Simulation summary

Compound; Space group; Theory; Result; experiment
Mg2Zr2(TeO6)(BO3)2; C2; r2SCAN meta-GGA; "mass density 4.68 g/cc; energy relative to competing phases 19 meV/atom; cohesion energy 6.09 eV/atom"; -
Mn4Rh3O14; P42/mnm, tetragonal; r2SCAN+U; "mass density 6.09 g/cc; electronic DOS g(EF) 0.243 per eV per atom"; -
NH4In8(PH4)I10; P-4, tetragonal; r2SCAN+rVV10; "mass density 4.88 g/cc; cohesion energy 2.63 eV/atom"; -
LiGaTiGeO6; Cm, monoclinic; r2SCAN meta-GGA; "mass density 4.98 g/cc; energy relative to competing phases 37 meV/atom; cohesion energy 5.41 eV/atom"; -
Tl4PbBi3; I4/mmm; r2SCAN meta-GGA; "mass density 10.87 g/cc; cohesion energy 2.24 eV/atom; electronic DOS g(EF) 0.607 per eV per atom"; -
AlWO4; C2/m, monoclinic; r2SCAN+U; "mass density 7.67 g/cc; energy relative to competing phases -18 meV/atom"; density = 7.69 g/cm³ (single crystal)
Nb3S4; P63/m, hexagonal; r2SCAN meta-GGA; "mass density 4.95 g/cc; cohesion energy 5.73 eV/atom; electronic DOS g(EF) 0.467 per eV per atom"; -
Pd5GaAs; P4/mmm, tetragonal; r2SCAN meta-GGA; "mass density 10.42 g/cc; energy relative to competing phases -18 meV/atom; cohesion energy 4.24 eV/atom; electronic DOS g(EF) 0.11 per eV per atom"; -